{"compound": "GdFe2Si2", "space_group": "I4/mmm", "system": "on the lattice of LaFe2Si2", "method": "SevenNet-l3i5 (machine-learned potential)", "lowest zone-center optical phonon frequency (negative if imaginary) [cm-1]": 90.99}
{"compound": "YPt2Al", "space_group": "R-3m", "method": "r2SCAN", "intrinsic resistivity at 300 K [μΩ·cm]": 13.8}
{"compound": "La2Pd2GeAs", "space_group": "P-6m2", "system": "under 4 GPa", "method": "HSE06", "computed electronic band gap [eV]": 0.00}
{"compound": "ordered Ga0.4Al0.6P0.8As0.2", "space_group": "Imm2", "system": "(010)-plane biaxial strain: +2.4%", "method": "r2SCAN", "remark": "without LO-TO splitting", "highest optical phonon frequency at Γ [cm-1]": 454}
{"compound": "CdSc2O4", "space_group": "P-42m", "method": "B3LYP", "remark": "without LO-TO splitting", "highest optical phonon frequency at Γ [cm-1]": 653}
{"compound": "Ag2HgCl2Br2", "space_group": "C2", "system": "under +2.25% shear between [001] and [010]", "method": "PBEsol", "lowest zone-center optical phonon frequency (negative if imaginary) [cm-1]": 20.58}
{"compound": "SrLaRh2N2", "space_group": "P-4m2", "method": "r2SCAN", "volume [A^3/atom]": 18.3}
{"compound": "NOIF4", "space_group": "I4cm", "system": "under 3 GPa", "method": "r2SCAN+D3(BJ)", "remark": "without LO-TO splitting", "highest optical phonon frequency at Γ [cm-1]": 2300}